With r2SCAN with spin–orbit coupling, we obtain for γ-AgI an intrinsic carrier conc. (T = 900 K) of 1.6e+15 cm^-3.